Cu2O [Pn-3m], Mg on Cu's site next to Na on Cu's site, charge +1, atom: Na with 4 O at 2.23 to 2.32 Å and 5 Cu at 2.57 to 2.85 Å, part of the defect; r2SCAN ΔSCF (remark: such values missed their lab check, which had only other elements); core-level Na 1s binding-energy shift (relative to Na on Cu's site at charge 0) 0.61 eV; initial-state part of the Na 1s shift (relative to Na on Cu's site at charge 0) 0.64 eV; final-state (screening) part of the Na 1s shift (relative to Na on Cu's site at charge 0) -0.03 eV